First-principles data

the gas-phase dissociation Ni(MeCp)(allyl) → Ni(allyl) + MeCp by PBE0-D3(BJ)//ωB97X-D3(BJ) (remark: not checked against measurements) => bond strength (BDE, 0 K) 3.68 eV
reactant complex of the gas-phase reaction HfCpCl3 + Si(NH2)(OSiH3)3 → Hf(NHSi(OSiH3)3)Cl3 + CpH, singlet; second reactant: a molecular model of an amino group on oxide; surface modeled: silicon oxynitride by r²SCAN-D4//ωB97X-D3(BJ) (remark: not checked against measurements) => H(298 K) − ΣH(free reactants, 298 K) -78.6 kJ mol⁻¹
Al(CH₃)ClF adsorbed on the Al/Ir termination of IrAl(110) by r²SCAN+rVV10//rev-vdW-DF2 (remark: the same calculation in rev-vdW-DF2 missed its lab check) => binding energy to the surface (negative if bound) -2.35 eV, formation energy relative to Al(s), CH₄(g), HCl(g), HF(g) and H₂(g) -4.14 eV
Co(0001) (clean surface), reaction HfCp(OMe)3 → Hf(C5H5)(OMe)2* + OMe* (HfCp(OMe)3 = (cyclopentadienyl)trimethoxohafnium), 0.84 nm² of surface per supercell by RPBE//r²SCAN+rVV10 (remark: r2SCAN+rVV10 missed its lab check on barriers; crowded by its periodic images) => activation barrier from the adsorbed state 0.51 eV, E_TS − E(separated reactants) 1.33 eV
NiCp adsorbed on Al/Ni-terminated NiAl(110) by optB88-vdW//rev-vdW-DF2 (remark: the same calculation in rev-vdW-DF2 missed its lab check) => reaction energy of formation from solid nickel, gaseous CH₄ and gaseous H₂ 4.93 eV
hydrogenated amorphous silicon (a-Si:H) containing 10% hydrogen (H₁₂Si₁₀₈ supercell), reaction Si-H + H2 → Si-H + H2 of one molecule with one Si-H bond, at one 1.5 Å bond picked for a low product, with the attacked Si bonded to 1 H and 3 Si, and the leaving H to 1 Si by r²SCAN+rVV10 (remark: this method missed its lab check on reaction energies; a learned potential made the glass; some cells of the glass have a lower form; an exchange, so it measures only a rearrangement of the glass; counted from a lower form of the glass) => final-state energy relative to the free reactant molecule and pristine glass (by-product in the gas phase, negative if exoergic) 0.00 eV
amorphous Na2Si2O5, reaction Na-O + H2O → Na-OH + H-O of one molecule with one Na-O bond, at one 2.2 Å bond picked as typical, with the attacked Na bonded to 6 O, and the leaving O to 1 Si and 3 Na at angles of 93°, 103° and 124° to the bond, with the molecule beside it, before it reacts by r²SCAN+rVV10 (remark: a learned potential made the glass; other bonds change too) => d(Na–O) between the attacked and leaving atoms 2.19 angstrom, Na–O distance (attacked atom to the molecule's O) 3.86 angstrom, distance d(O–H) between the molecule's O and the H being transferred 0.98 angstrom, distance between the leaving-group oxygen and the transferring hydrogen 4.84 angstrom
bcc Mo symmetric tilt Σ9 (221)/[1-10] GB with S solute, one Mo atom replaced by solute per 0.89 nm² of GB, 1.8 Å from the boundary plane by r2SCAN (remark: this method missed its lab check) => solute binding energy relative to a substitutional site in bulk Mo, negative if bound -2.22 eV